Simulation summary

1. NiIrTi<sub>2</sub>Si<sub>2</sub> [No. 31], -3% (100) biaxial strain: r²SCAN longest distance from Ir to its first shell of neighbours 2.362 Å, strain normal to the (100) plane 2.992 %
2. Ru2IrNi [Pmm2], +1.5% uniaxial strain along [100]: GGA-PBEsol longest distance from Ir to its first shell of neighbours 2.724 Å, mean transverse strain -0.420 %